crystal & system & functional & remark & ΔG°(25 °C) [kJ/mol] \\
\hline
aqueous conversion of [In(C2H3O2)3(H2O)3] (octahedral, singlet, ligand bound by 3 carboxyl O) to [In(C2H3O2)3(H2O)2] (pentagonal bipyramidal, singlet, ligand bound by 5 carboxyl O) & balanced by liquid water; ligand, in any protonation state: acetate & PBE0-D3(BJ)/SMD//B3LYP-D4 with no outer waters & not checked against measurements & 5.3 \\
aqueous conversion of [Ba(C2O4)(OH)(H2O)6]⁻ (distorted dodecahedral, singlet, ligand bound by 1 carboxyl O) to [Ba(C2O4)(OH)(H2O)5]⁻ (capped trigonal prismatic, singlet, ligand bound by 1 carboxyl O) & balanced by liquid water; ligand, in any protonation state: oxalate & LC-ωPBE-D3(BJ)/SMD//B3LYP-D4 with no outer waters & not checked against measurements & -10.0 \\
aqueous conversion of [Bi(C6H4O2)(OH)(H2O)2] (roughly square pyramidal, singlet, ligand bound by 2 phenolic O) to [Bi(C6H4O2)(OH)] (trigonal pyramidal, singlet, ligand bound by 2 phenolic O) & balanced by liquid water; ligand, in any protonation state: catecholate & ωB97M-V/SMD//B3LYP-D4 with no outer waters & not checked against measurements & -5.3 \\
the aqueous conversion of [Ge(C6H5O3)(OH)4]⁻ (octahedral, singlet, ligand bound by 1 carbonyl O and 1 phenolic O) to [Ge(C6H5O3)(OH)4]⁻ (trigonal bipyramidal, singlet, ligand bound by 1 phenolic O) & ligand, in any protonation state: maltolate & r2SCAN-D4/SMD//B3LYP-D4 with no outer waters & not checked against measurements & 11.8 \\
aqueous conversion of [Zn(C6H5N3)2(H2O)4]²⁺ (octahedral, singlet, ligand bound by 2 ring N, protonated at ring N ×2) to [Zn(C6H5N3)2(H2O)2]²⁺ (tetrahedral, singlet, ligand bound by 2 ring N, protonated at ring N ×2) & balanced by liquid water; ligand, in any protonation state: benzotriazole & LC-ωPBE-D3(BJ)/SMD//B3LYP-D4 with no outer waters & not checked against measurements & 1.0 \\
aqueous conversion of [Y(NO3)(OH)(H2O)5]⁺ (distorted dodecahedral, singlet, ligand bound by 2 O) to [Y(NO3)(OH)(H2O)6]⁺ (dodecahedral, singlet, ligand bound by 1 O) & balanced by liquid water; ligand, in any protonation state: nitrate & PBE0-D3(BJ)/SMD//B3LYP-D4 with no outer waters & not checked against measurements & 12.5 \\
aqueous conversion of [WOF2(OH)2]⁻ (distorted trigonal bipyramidal, doublet) to [WOF2(OH)2(H2O)]⁻ (octahedral, doublet) & any H2O consumed or released counted as liquid water & PBE0-D3(BJ)/SMD//B3LYP-D4 with no outer waters & not checked against measurements & 7.5 \\
the aqueous conversion of [Cr(NH3)(H2O)5]²⁺ (octahedral, quintet) to [Cr(NH3)(H2O)4]²⁺ (square pyramidal, quintet) & balanced by liquid water & PBE0-D3(BJ)/SMD//B3LYP-D4 with no outer waters & not checked against measurements & -1.1 \\
formation of trigonal bipyramidal [Ti(NH3)(OH)4] (singlet) from distorted octahedral [Ti(NH3)(OH)4(H2O)] (singlet) in water & any H2O consumed or released counted as liquid water & r2SCAN-D4/SMD//B3LYP-D4 with no outer waters & not checked against measurements & -8.1 \\
aqueous conversion of [Ta(HPO4)(H2PO4)(OH)3]⁻ (distorted octahedral, singlet, ligand bound by 3 phosphoryl O, protonated at phosphoryl O ×3) to [Ta(HPO4)(H2PO4)(OH)3(H2O)]⁻ (pentagonal bipyramidal, singlet, ligand bound by 3 phosphoryl O, protonated at phosphoryl O ×3) & balanced by liquid water; ligand, in any protonation state: phosphate & r2SCAN-D4/SMD//B3LYP-D4 with no outer waters & not checked against measurements & 16.0 \\
aqueous conversion of [Bi(C2HO4)(H2O)6]²⁺ (dodecahedral, singlet, ligand bound by 2 carboxyl O, protonated at carboxyl O) to [Bi(C2HO4)(H2O)5]²⁺ (pentagonal bipyramidal, singlet, ligand bound by 2 carboxyl O, protonated at carboxyl O) & balanced by liquid water; ligand, in any protonation state: oxalate & LC-ωPBE-D3(BJ)/SMD//B3LYP-D4 with no outer waters & not checked against measurements & 2.8 \\